First-principles data

We ran GGA-PBEsol on WAs in I4_1md and found that its θD from elastic constants is 337.7 K.